Calculated properties

At the r2SCAN+D3(BJ) level, CNRu$_{2}$Ti$_{2}$ (#6) shows a density of states within about 0.2 eV of the Fermi level of 0.612 states/eV per atom.